- GaLiCs$_{2}$HF$_{5}$ (Cm): LDA excess enthalpy over a mechanical mixture of P$\bar{3}$m1 Cs$_{2}$LiGaF$_{6}$ and P$\bar{3}$m1 Cs$_{2}$LiGaH$_{6}$ -21.28 meV atom⁻¹